{"formula": "In3Se4Tl", "sg": "I422", "xc": "r²SCAN", "cell volume per atom [Å^3/atom]": 28.6}
{"formula": "amorphous Hf2Tm2O7 on 4H-SiC", "xc": "dielectric-dependent PBE0", "remark": "a learned potential made the glass; 4f levels left out", "computed Eg of the dielectric [eV]": 6.10}
{"formula": "ZnSb(100) (Pbca) deposited on Cu3NbS4(100) (P-43m)", "xc": "r2SCAN+rVV10 with HSE06 band edges", "valence-band edge of ZnSb above that of Cu3NbS4 [eV]": 0.944}
{"formula": "I41/amd Mg2NF(001) on I-42d MgGeAs2(001)", "xc": "r2SCAN+rVV10 with HSE06 band edges", "valence-band edge of Mg2NF above that of MgGeAs2 [eV]": -2.64, "conduction-band edge of Mg2NF above that of MgGeAs2 [eV]": -0.477}
{"formula": "LaMoN3", "sg": "C2/c", "xc": "r²SCAN", "energy released on reaction with solid Cu [eV per Cu atom]": 0.00, "first-stage gravimetric Cu uptake capacity [%]": 0.0}
{"formula": "film of NbSe3(10-1) (P21/m) on RbYS2(0001) (R-3m)", "xc": "r2SCAN+rVV10 with HSE06 band edges", "remark": "this method failed a lab check: a barrier's change between two metals on one substrate", "n-type SBH [eV]": 2.91, "p-type SBH [eV]": 0.309}
{"formula": "Au(110) (Fm-3m)/Ag4SiO4(111) (P42/n) stack", "xc": "r2SCAN+rVV10", "minimum atom–atom distance between film and substrate [Å]": 2.33, "interface dipole Δ [eV]": -0.653}
{"formula": "Na/InAs(110) interface", "xc": "r2SCAN with HSE06 band edges", "remark": "this method failed a lab check: a barrier's change between two contacts on one III–V crystal; this method failed a lab check: a barrier's change between two nitrides or other such compounds on Si or Ge", "n-type SBH [eV]": -0.696, "p-type SBH [eV]": 0.945}
{"formula": "NiSi2(111)/ML MoSe2 junction", "xc": "r2SCAN+rVV10", "unrelaxed W_sep [J m⁻²]": 0.379, "interlayer spacing at the contact [Å]": 3.10, "contact work function [eV]": 4.66, "change in E_vac after adding the 2D layer [eV]": -0.133}
{"formula": "AlCuSe4Zn2", "sg": "I-42m", "xc": "r2SCAN+rVV10", "heat of formation [eV/atom]": -0.78}
{"formula": "Ca4P2O(001) (I4/mmm)/SnO2(100) (P42/mnm) stack", "xc": "r2SCAN+rVV10", "separation work [J m⁻²]": 0.991, "minimum atom–atom distance between film and substrate [Å]": 2.28, "interface dipole Δ [eV]": -2.06}
{"formula": "film of Rh(110) (Fm-3m) on CuAlS2(101) (I-42d), fit 2", "xc": "r2SCAN+rVV10 with HSE06 band edges", "remark": "this method failed a lab check: a barrier's change between two metals on one substrate", "n-type SBH [eV]": 2.07, "p-type SBH [eV]": 1.07}
{"formula": "Cmcm CrB(111) on P63/mmc TlInS2(0001)", "xc": "r2SCAN+rVV10", "minimum atom–atom distance between film and substrate [Å]": 2.63, "interface dipole Δ [eV]": 1.49}
{"formula": "Ti(10-10) (P63/mmc)/PbZrO3(011) (Pbam) stack", "xc": "r2SCAN+rVV10", "minimum atom–atom distance between film and substrate [Å]": 1.80, "interface dipole Δ [eV]": 0.155}
{"formula": "InGaAs (In content 43.75%)/In0.4375Al0.125Ga0.4375As heterojunction (substrate: GaAs(001))", "xc": "HSE06 + SOC", "conduction-band edge of In0.4375Al0.125Ga0.4375As above that of In0.4375Ga0.5625As [eV]": 0.156, "valence-band edge of In0.4375Ga0.5625As above that of In0.4375Al0.125Ga0.4375As [eV]": 0.0613, "computed band gap of In0.4375Ga0.5625As [eV]": 0.784, "computed band gap of In0.4375Al0.125Ga0.4375As [eV]": 1.00}
{"formula": "phosphorene/BiTeBr bilayer", "xc": "HSE06 with r2SCAN's spin-orbit shift", "remark": "unreliable, as it has next to no gap", "computed band gap of BiTeBr [eV]": 1.41, "computed band gap of phosphorene [eV]": 1.55}